DFT results

Task: estimate the HSE06 result for Pt at an interstitial site in rhombohedral barium titanate (#160) (remark: this charge state isn't settled).
Answer: nearest-neighbour Pt–O distance, charge state +6 1.87 angstrom, nearest-neighbour Pt–O distance, charge state +4 1.91 angstrom, nearest-neighbour Pt–O distance, charge state +3 1.91 angstrom, nearest-neighbour Pt–O distance, charge state +2 2.01 angstrom and nearest-neighbour Pt–O distance, charge state +1 2.01 angstrom

Q: What does r2SCAN give for interstitial Pt in rhombohedral YOF (R-3m)?
A: The nearest-neighbour Pt–O distance, charge state +4 is 2.07 angstrom, the nearest-neighbour Pt–O distance, charge state +3 is 2.08 angstrom, the nearest-neighbour Pt–O distance, charge state +2 is 2.07 angstrom and the nearest-neighbour Pt–O distance, charge state 0 is 2.07 angstrom.